Calculated properties

We ran DFT (r2SCAN) on the (110) surface of Ta3Sb [Pm-3n] (ending in half a plane of Sb over Ta) and found that its workfunction is 4.26 eV.
When a (101)-oriented surface of Sr-Pt-Au-Sn compound SrPtAuSn₂ [P4/nmm] (terminated by a half-occupied layer of Sr, with AuSn beneath) is calculated with DFT (r2SCAN), the workfunction is 2.97 eV.
We ran DFT (r2SCAN) on a (100)-oriented surface of lanthanum nickel antimonide LaNiSb₂ [P4/nmm] (LaNiSb₂-terminated, with LaNiSb₂ beneath) and found that its workfunction is 3.76 eV.
We ran DFT (r2SCAN) on a (001)-oriented surface of Sc-W-Mn compound Sc₂WMn₃ [C2/m] (Sc-terminated, with WMn₂ beneath) and found that its workfunction is 2.60 eV.
When a (110)-oriented surface of niobium oxide Nb₆O [C2/m] (terminated by a half-occupied layer of Nb, with O beneath) is calculated with DFT (r2SCAN), the workfunction is 3.62 eV.
We ran DFT (r2SCAN) on a (001)-oriented surface of yttrium palladium silicide YPd₂Si₂ [I4/mmm] (terminated by a half-occupied layer of Si, with 2 Pd beneath) and found that its workfunction is 4.74 eV.
We ran DFT (r2SCAN) on a (0001)-oriented surface of CGaV₂ MAX phase (Ga-terminated, with V beneath) and found that its workfunction is 4.30 eV.
We ran DFT (r2SCAN) on a (110)-oriented surface of B1 holmium monosulfide (HoS-terminated, with HoS beneath) and found that its workfunction is 2.81 eV.
We ran DFT (r2SCAN) on a (100)-oriented surface of Co-Sn compound Co₅Sn₇ [I4mm] (Co₃Sn₃-terminated, with 2 Sn beneath) and found that its workfunction is 4.40 eV.
When the (101) surface of GdMn4Al8 [I4/mmm] (ending in GdMn2Al2 over Al) is calculated with DFT (r2SCAN), the workfunction is 3.95 eV.
When a (100)-oriented surface of Mn-Rh-Al compound MnRh₅Al₄ [P4/mmm] (MnAl₄-terminated, with 5 Rh beneath) is calculated with DFT (r2SCAN), the workfunction is 3.52 eV.
We ran DFT (r2SCAN) on a (011̄2)-oriented surface of Hf-Rh-Al compound Hf₂RhAl₃ [R3̄m] (terminated by a half-occupied layer of Hf, with 2 Al beneath) and found that its workfunction is 3.88 eV.
When a (101)-oriented surface of tantalum germanide Ta₃Ge [I4̄] (Ge-terminated, with Ta and Ta beneath) is calculated with DFT (r2SCAN), the workfunction is 4.21 eV.
When the (100) surface of Nd3Cu4Ge4 [Immm] (ending in Nd3Cu4Ge4 over Nd3Cu4Ge4) is calculated with DFT (r2SCAN), the workfunction is 3.88 eV.
We ran DFT (r2SCAN) on a (111)-oriented surface of C15 Laves phase BaRh₂ (Rh-terminated, with Ba beneath) and found that its workfunction is 2.48 eV.
We ran DFT (r2SCAN) on a (100)-oriented surface of zirconium iridium nitride Zr₄Ir₂N [Fd3̄m] (terminated by a half-occupied layer of Zr, with Zr beneath) and found that its workfunction is 3.18 eV.